DFT results

Compound; Symmetry; Case; Theory; Remark; Result
ordered Hf0.5Zr0.5O2; Pc; Si_Hf-La_Zr complex, ordered alloy, lowest-energy configuration for each charge state; HSE06; not checked against measurements; "formation energy change ΔE_form at the VBM for defect charge -1 and a -1.5% hydrostatic change in cell volume 304 meV; formation energy change ΔE_form at the VBM for defect charge -1 and a +1.5% hydrostatic change in cell volume -310 meV; change in defect formation energy at -2% biaxial strain in the (001) plane for charge state -1, with the Fermi level at the VBM 487 meV; change in defect formation energy at +2% biaxial strain in the (001) plane for charge state -1, with the Fermi level at the VBM -744 meV; formation energy change ΔE_form at the VBM for defect charge -1 (uniaxial stress ∥ [100], -1% strain) 92 meV; formation energy change ΔE_form at the VBM for defect charge -1 (uniaxial stress ∥ [100], +1% strain) -121 meV"
diamond-cubic Ge; Fd-3m; Te_Ge defect, most stable configuration of each charge state; HSE06; -; "formation energy change ΔE_form at the VBM for defect charge +2 and a -1.5% hydrostatic change in cell volume 122 meV; formation energy change ΔE_form at the VBM for defect charge +2 and a +1.5% hydrostatic change in cell volume -118 meV; change in defect formation energy at -2% biaxial strain in the (001) plane for charge state +2, with the Fermi level at the VBM 408 meV; change in defect formation energy at +2% biaxial strain in the (001) plane for charge state +2, with the Fermi level at the VBM 143 meV; formation energy change ΔE_form at the VBM for defect charge +2 (uniaxial stress ∥ [110], -1% strain) 186 meV; formation energy change ΔE_form at the VBM for defect charge +2 (uniaxial stress ∥ [110], +1% strain) 35 meV"
zincblende GaAs; F-43m; Pt_i defect, most stable configuration of each charge state; HSE06; -; "formation energy change ΔE_form at the VBM for defect charge +1 and a -1.5% hydrostatic change in cell volume 140 meV; formation energy change ΔE_form at the VBM for defect charge +1 and a +1.5% hydrostatic change in cell volume -134 meV; ΔEf at -2% biaxial strain in the (001) plane, lowest-energy defect orientation, q = +1, EF = E_VBM 252 meV; ΔEf at +2% biaxial strain in the (001) plane, lowest-energy defect orientation, q = +1, EF = E_VBM -129 meV; change in defect formation energy at -1% strain under uniaxial stress along [110] for charge state +1, most favorable orientation, Fermi level at the VBM 85 meV; change in defect formation energy at +1% strain under uniaxial stress along [110] for charge state +1, most favorable orientation, Fermi level at the VBM -45 meV"
alpha-Al2O3; -; N_O-Ca_Al complex, most stable configuration of each charge state; HSE06; "the pair may not be bound; not checked against measurements"; "formation energy change ΔE_form at the VBM for defect charge -2 and a -1.5% hydrostatic change in cell volume 415 meV; formation energy change ΔE_form at the VBM for defect charge -2 and a +1.5% hydrostatic change in cell volume -409 meV; change in defect formation energy at -2% biaxial strain in the (001) plane for charge state -2, with the Fermi level at the VBM 925 meV; change in defect formation energy at +2% biaxial strain in the (001) plane for charge state -2, with the Fermi level at the VBM -1330 meV; change in defect formation energy at -1% strain under uniaxial stress along [100] for charge state -2, most favorable orientation, Fermi level at the VBM 152 meV; change in defect formation energy at +1% strain under uniaxial stress along [100] for charge state -2, most favorable orientation, Fermi level at the VBM -243 meV"